Simulation summary

Within MACE-MPA-0 (machine-learned potential), CaCu4Sb2 (R-3m) is found to have an atomic volume of 18.7 Å³ per atom.

Within GFN1-xTB (tight binding), ordered PbSe$_{0.8}$Te$_{0.2}$ (R$\bar{3}$m, rhombohedral) (-2% isotropic strain within the (0001) plane) is found to have an atomic volume of 26.4 Å³ per atom.

Within r²SCAN+rVV10, ordered K$_{0.5}$Na$_{0.5}$PbBr$_{3}$ (R3, rhombohedral) (under uniaxial strain of +2.4% in the [1$\bar{1}$00] direction) is found to have an atomic volume of 35.2 Å³ per atom.

ordered Cd$_{0.5}$Mg$_{0.5}$S$_{0.5}$Te$_{0.5}$ (Pmm2, orthorhombic) (-2.25% isotropic strain within the (100) plane) was studied in PBEsol (remark: doubtful: it relaxed to a cell whose proportions differ from the given one's by over 8%), where its atomic volume equals 27.6 Å³ per atom.